GGA-PBE predicts that hexagonal iron telluride has a near-E<sub>F</sub> spin polarization of -39.82 % and a largest atomic spin magnetic moment of 2.016 μB. When FeTe (P4/nmm) is measured, the ordered moment is 2.3 μB (for Fe, approximate).

LDA predicts that SbScSe<sub>2</sub>Te [R3m] has a bulk modulus of 40 GPa.